{"compound": "Ba₂IrH₅", "space_group": "P4/nmm", "method": "Meep, on r2SCAN with the gap of HSE06", "WGP ER (λ = 248 nm) [dB]": 16.4, "wire-grid transmission for the passed polarisation at 248 nm [%]": 57}
{"compound": "Zr3TiTa16N24", "space_group": "P312", "method": "Meep, on r2SCAN", "remark": "a lower bound", "WGP ER (λ = 248 nm) [dB]": 66.1}
{"compound": "delafossite AgRhO2", "space_group": "R-3m", "system": "gap: HSE06, wavelength: 248, period: 100, width: 30, height: 150", "method": "Meep, on r2SCAN with the gap of HSE06", "WGP ER (λ = 248 nm) [dB]": 44.6, "wire-grid transmission for the passed polarisation at 248 nm [%]": 41}
{"compound": "As₂Te", "space_group": "P3̄m1", "method": "Meep, on r2SCAN+D4", "WGP ER (λ = 248 nm) [dB]": 18.7, "wire-grid transmission for the passed polarisation at 248 nm [%]": 45}